Calculated properties

HSE06 on r2SCAN geometries run on InGaZnO4 in a low-density amorphous state at 5.53 g/cm³, Ga atom (bonded to 4 O; 4.00 Å from the defect) at an O vacancy (charge 0; the missing O was bonded to 1 In, 1 Ga and 2 Zn; nearest metals In at 1.9 Å, Zn at 2.0 Å, Zn at 2.2 Å, Ga at 2.3 Å and Zn at 3.6 Å) (remark: such values missed their lab check; a learned potential made the glass) finished: ⁷¹Ga NMR quadrupolar coupling parameter C_Q = 14.9 MHz